DFT results

| Crystal | System | Functional | Shortest Sn-Ru distance [Å] | Bader charge of the Sn solute [e] | Expansion normal to the boundary, relative to the clean one [Å] |
|---|---|---|---|---|---|
| Sn at the (11-22)[1-100] symmetric tilt grain boundary in hcp Ru | substituting for Ru, 1.06 solute atoms per nm² | r2SCAN meta-GGA | 2.69 | 0.61 | 0.03 |